According to DFT-r2SCAN, Al2In2N2PAs in P1 has a mean separation ⟨d⟩ between aluminum and its 2 closest neighbors of 1.909 angstrom.
According to DFT-PBEsol, tetragonal Ag2ZnSiTe4 in #82 (remark: without LO-TO splitting) has a highest phonon wavenumber at q = 0 (without LO–TO splitting) of 331 cm^-1.
At the rSCAN level, monoclinic P2Se in #11 (-0.75% biaxial strain in the (001) plane) shows a calculated Eg^dir of 0.663 eV.
At the r2SCAN+SOC level, tetragonal HfTiAg in #129 shows a calculated E_gap of 0.00 eV.